Computed values

r2SCAN+rVV10 run on Ga3IrSe3 in R3m finished: compression modulus = 90 GPa
r2SCAN run on LaPdZn₄Ga₂ in No. 123 finished: compression modulus = 85 GPa
r2SCAN run on TiNbHg₈ in No. 221 finished: compression modulus = 39 GPa
r2SCAN run on LaAu₂ in No. 189 finished: compression modulus = 88 GPa
r2SCAN+rVV10 run on rhombohedral CsPbF₃ finished: compression modulus = 36 GPa
r2SCAN run on Ni3TeO6 in Pc finished: compression modulus = 188 GPa
r2SCAN+rVV10 run on Cs₂PdF₆ in No. 225 finished: compression modulus = 21 GPa
r2SCAN run on Mn₂CuBe₃ in No. 194 finished: compression modulus = 116 GPa
r2SCAN+rVV10 run on RbNaS in No. 129 finished: compression modulus = 26 GPa
r2SCAN+rVV10 run on CsCd4As3 in R-3m finished: compression modulus = 42 GPa
r2SCAN run on PbPdO₂ in No. 74 finished: compression modulus = 96 GPa
r2SCAN+rVV10 run on Gd₂Mn₂I in No. 187 finished: compression modulus = 46 GPa
PBE run on quartz-type BeF₂ in No. 152 finished: compression modulus = 17 GPa [measured: BeF2 (amorphous): bulk modulus = 19 GPa (adiabatic)]
r2SCAN+rVV10 run on CsMgI₃ in No. 194 finished: compression modulus = 15 GPa
r2SCAN run on LiPdPtZn in No. 216 finished: compression modulus = 143 GPa
r2SCAN run on TiPtAl in No. 194, spin-unpolarized finished: compression modulus = 175 GPa
PBE run on IrPtSi in No. 216 finished: compression modulus = 237 GPa
r2SCAN run on TiMoAl₆ in No. 123 finished: compression modulus = 134 GPa
PBE run on CuBe₂ in No. 227 finished: compression modulus = 138 GPa
r2SCAN+U run on VO₂Cl in No. 46 finished: compression modulus = 56 GPa
r2SCAN run on TaSiSb in P4/nmm finished: compression modulus = 147 GPa
r2SCAN+rVV10 run on Sc2GeF8 in Pm finished: compression modulus = 63 GPa
r2SCAN run on Li₇Ni₂As₃ in No. 156 finished: compression modulus = 66 GPa
r2SCAN run on Sc₂Ti₅B₈O₂ in No. 71 finished: compression modulus = 227 GPa